Computed values

We ran optPBE-vdW on tetragonal CoMnCaBaO5 (I4/mmm) (uniaxial [001] strain of +2%, laterally clamped) and found that its magnetic moment per atom is 0.66 μ_B/atom.

We ran DFT-PBEsol on orthorhombic NiMnAu4Ge2S8 (Amm2) and found that its magnetic moment per atom is 0.27 μ_B/atom.

When hexagonal Co3W (P-6m2) is calculated with OFR2, the magnetic moment per atom is 1.01 μ_B/atom.

In experiments on AlCo2Nb (L2_1, Fm-3m) at ambient pressure, the saturation moment per atom is 0.338 μB. When Heusler AlCo2Nb (Fm-3m) (under 4 GPa pressure) is calculated with DFT-PBEsol (remark: doubtful: the smearing may have much effect on the result), the magnetic moment per atom is 0.50 μ_B/atom.

We ran LAK on CuCr5Se8 (F-43m) and found that its magnetic moment per atom is 1.07 μ_B/atom.

When CaFeTeO6 (P312) (spins parallel) is calculated with B3PW91, the magnetic moment per atom is 0.22 μ_B/atom.

We ran DFT-r2SCAN on K6TiV2F18 (P-3m1) and found that its magnetic moment per atom is 0.07 μ_B/atom.

When V3Fe (Pm-3n) (on the lattice of V3Rh) is calculated with optB86b-vdW, the magnetic moment per atom is 0.00 μ_B/atom.

We ran TM on rhombohedral CrLaH6 (R-3m) and found that its magnetic moment per atom is 0.00 μ_B/atom.

When orthorhombic Pd4Pt3Fe4Mn (Pmmm) is calculated with WC (remark: not the ground state), the magnetic moment per atom is 1.52 μ_B/atom.

We ran DFT-r2SCAN on tetragonal Ni2PtFe2Mn (P4mm) (remark: doubtful) and found that its magnetic moment per atom is 0.00 μ_B/atom.

We ran DFT-HSE06 on orthorhombic NiBa4AsO8 (Cmmm) (in the Ba4NiSbO8 lattice) and found that its magnetic moment per atom is 0.07 μ_B/atom.

We ran DFT-PBEsol on rhombohedral Rh2MnMg (R-3m) and found that its magnetic moment per atom is 0.00 μ_B/atom.

We ran BEEF-vdW on tetragonal Pt9FeMo2 (P4/mmm) (in the Cr2FePt9 lattice) and found that its magnetic moment per atom is 0.48 μ_B/atom.

When trigonal RhTaBaO6 (P312) is calculated with DFT-PBEsol, the magnetic moment per atom is 0.22 μ_B/atom.

When rhombohedral ZnSnEu3Te5 (R3m) ((0001) plane strained biaxially by +1.5%) is calculated with DFT-r2SCAN, the magnetic moment per atom is 2.10 μ_B/atom.

We ran HSE06+D3(BJ) on tetragonal PuOI (P4/nmm) and found that its magnetic moment per atom is 1.67 μ_B/atom.

We ran mBEEF on cubic Co4NiTa (F-43m) and found that its magnetic moment per atom is 0.93 μ_B/atom.

We ran vdW-DF2 on hexagonal PtCo6Rh (P-6m2) and found that its magnetic moment per atom is 1.41 μ_B/atom.

When orthorhombic ordered SrMn2Sn0.5Si1.5 (Amm2) is calculated with DFT-r2SCAN, the magnetic moment per atom is 0.90 μ_B/atom.

We ran optB86b-vdW on monoclinic Sn2CoLi4S7 (C2) and found that its magnetic moment per atom is 0.21 μ_B/atom.

We ran DFT-r2SCAN on triclinic VMnLi4As3O12 (P1) and found that its magnetic moment per atom is 0.33 μ_B/atom.

When MnRh2Ni6 (C2/m) is calculated with DFT-HSE06, the magnetic moment per atom is 1.14 μ_B/atom.

When monoclinic Co3Fe3Mn2Hf4 (C2/m) is calculated with DFT-PBEsol (remark: doubtful), the magnetic moment per atom is 0.60 μ_B/atom.

When triclinic Pd4Ni4PtFeTi2 (P1) (in the Mn2FePtNi4Pd4 lattice) is calculated with DFT-PBEsol, the magnetic moment per atom is 0.41 μ_B/atom.

We ran DFT-PBEsol on Ir5CoAl4 (P4/mmm) and found that its magnetic moment per atom is 0.28 μ_B/atom.

When tetragonal Zn4Cu3Mn (P4/mmm) is calculated with WC, the magnetic moment per atom is 0.32 μ_B/atom.

We ran DFT-r2SCAN on rhombohedral AlIn2TiO6 (R3) ((0001) plane strained biaxially by +1%) and found that its magnetic moment per atom is 0.09 μ_B/atom.

We ran DFT-PBEsol on Mn2Cr3AlS8 (R-3m) and found that its magnetic moment per atom is 0.07 μ_B/atom.

As measured, Cr2CuTe4 (normal spinel, Fd-3m) has a saturation moment per atom of 0.704 μB. We ran HSE12s on spinel Cr2CuTe4 (↑↑↓↓ spin order) and found that its magnetic moment per atom is 0.00 μ_B/atom.

When cubic Rh3Cr (Pm-3m) (+1.2% [111] uniaxial strain) is calculated with MN15-L (remark: doubtful), the magnetic moment per atom is 0.53 μ_B/atom.

We ran r2SCAN+rVV10 on orthorhombic GaAl2Co4Mn (Pmmm) (remark: doubtful) and found that its magnetic moment per atom is 0.60 μ_B/atom.